With transition-state theory on r2SCAN+rVV10 (no better than guessing on published processes), we obtain for the initial uptake of WF6 with no inhibitor on bare tungsten(110) versus amorphous HfO2, OH coverage 6.7 nm⁻² (precursor pressure of 10 Pa) (remark: this method missed its lab check on sticking probabilities; first steps on ideal surfaces, not a film's selectivity; one patch of a glass that a learned potential made; this approach missed its lab check on selectivity; uptake on HfO2 may be too high) a log10 of the uptake selectivity for W(110) over HfO2 (ratio of rates) at 250 °C of 0.0, a log10 of the uptake selectivity for W(110) over HfO2 (ratio of rates) at 400 °C of 0.0 and a log10 of the uptake selectivity for W(110) over HfO2 (ratio of rates) at 550 °C of 0.0. With rev-vdW-DF2//r2SCAN+rVV10, we obtain for the reaction O-H* + Hf(OiPr)4 → O-Hf(OiPr)3* + iPrOH (Hf(OiPr)4 = tetraisopropoxohafnium) at a full inhibitor layer of aniline (bound by aniline + OH* → C6H6N* + H2O; 4.2 per nm²) on amorphous HfO2 with 6.7 OH per nm² (1.19 nm² cell) (remark: not checked against measurements; a surface atom is drawn up, over an unknown barrier; an unconfirmed saddle; one patch of a glass that a learned potential made) a transition-state energy relative to the separated reactants of 0.76 eV and a transition-state energy difference between the inhibited and uninhibited surfaces (inhibited − uninhibited, each at its best site) of 2.88 eV. Calculations on the reaction O-H* + Ru(chd)(CO)3 → O-Ru(CO)3(chd·H)* (Ru(chd)(CO)3 = tricarbonyl(1,3-cyclohexadiene)ruthenium) on W native oxide, modeled as a-WO3 with 4.1 OH/nm² (1.46 nm² periodic slab, gas held at 10 Pa) with transition-state theory on r2SCAN+rVV10 (remark: this method missed its lab check on sticking probabilities; a higher saddle may lie on the way; one patch of a glass that a learned potential made; the product can fall back, so it assumes a further step that takes 1 s) yield a log10 of the site-normalised net rate (s⁻¹) at 150 °C, parallel reactions not considered of -6.2, a log10 of the site-normalised net rate (s⁻¹) at 250 °C, parallel reactions not considered of -7.8, a log10 of the site-normalised net rate (s⁻¹) at 350 °C, parallel reactions not considered of -9.0 and a log10 of the site-normalised net rate (s⁻¹) at 450 °C, parallel reactions not considered of -9.8. With transition-state theory on r2SCAN+rVV10, we obtain for the reaction Hf(NMe2)4 → HfC6H18N3* + C2H6N* (Hf(NMe2)4 = tetrakis(dimethylamido)hafnium) at a full inhibitor layer of (dimethylamino)trimethylsilane (bound by SiMe3(NMe2) → SiC3H9* + C2H6N*; 1.1 per nm²) on (110)-oriented Mo with a (2×1) superstructure of O in threefold hollows (one O per two surface Mo atoms) (1.82 nm² periodic slab, gas held at 10 Pa) (remark: not checked against measurements; from a constrained structure, not a true saddle; the inhibitors move aside, over an unknown barrier; the top may be a constrained point on the way into the layer; with estimated vibrations) a log10 of the attempt frequency for reaction from the adsorbed state in s⁻¹ at 250 °C of 8.2. Calculations on bis(cyclopentadienyl)dimethylhafnium adsorbed on wurtzite CoO(0001) with 5.7 bridging OH per nm² (a model of cobalt's native oxide) (1.40 nm² cell) with transition-state theory on HSE06-D3(BJ)//r2SCAN+rVV10 (remark: not checked against measurements) yield a molecular desorption activation energy from the local Arrhenius slope at 250 °C of 0.76 eV, a log10 of the rate coefficient for molecular desorption in s⁻¹ at 150 °C of 8.5, a log10 of the rate coefficient for molecular desorption in s⁻¹ at 250 °C of 10.3, a log10 of the rate coefficient for molecular desorption in s⁻¹ at 350 °C of 11.4 and a log10 of the rate coefficient for molecular desorption in s⁻¹ at 450 °C of 12.3. With transition-state theory on r2SCAN+rVV10, we obtain for tricarbonyl(2,3-dimethylbutadiene)ruthenium adsorbed on TiN(111), with a full layer of F in the places of the next N (0.93 nm² cell) (remark: not checked against measurements) a log10 of the rate coefficient for molecular desorption in s⁻¹ at 150 °C of 12.0. Calculations on the reaction Ge-H* + MoOCl4 → Ge-MoOCl3* + HCl on H-terminated Si0.5Ge0.5(100)-(2×1) (one H per dimer atom) (supercell area of 1.22 nm²) with rev-vdW-DF2//r2SCAN+rVV10 (remark: r2SCAN+rVV10 missed its lab check on barriers; an electron probably moves on adsorption; one random arrangement of the alloy) yield a reaction barrier from the adsorbed state of 0.87 eV. With transition-state theory on r2SCAN+rVV10, we obtain for the reaction O-H* + NiCp2 → O-Ni(C5H5)* + CpH (NiCp2 = bis(cyclopentadienyl)nickel) on amorphous SiO2 with 4.1 OH/nm² (1.45 nm² periodic slab, gas held at 10 Pa) (remark: not checked against measurements; one patch of a glass that a learned potential made; the reference surface relaxed to a lower form; the slab has a lower form) an Ea for desorption of the gaseous product (Arrhenius, 250 °C) of 0.69 eV, a log10 A (s⁻¹) for desorption of the gaseous product at 250 °C of 16.7 and a common logarithm of k_des in s⁻¹ for the volatile product at 250 °C of 10.0.